Calculated properties

Crystal & Symmetry & System & Theory & Remark & Quadrupole coupling eQVzz/h of ⁴⁷Ti [MHz] \\
\hline
rutile TiO2 & P42/mnm & Mo on Ti's site, charge +1, spin 1/2, about Cs symmetry, nucleus: Ti with 6 O at 1.94 to 2.01 Å, 3.6 Å from the atom with the most spin, mean of 2 alike & r²SCAN on HSE06 geometries & not checked against measurements; its structure isn't quite that of the measured centre & -17.8 \\